Calculated properties

wurtzite GaSb; DFT (r2SCAN); crystallographic density Dx 5.516 g/cm^3; nearest-neighbor distance averaged over all atoms 2.652 angstrom; a-axis length 4.321 angstrom; lattice constant c 7.129 angstrom; average distance from Ga to its 4 nearest neighbors 2.655 angstrom; vs measured: GaSb (F-43m): density 5.6137 g/cm³ (single crystal, 298 K)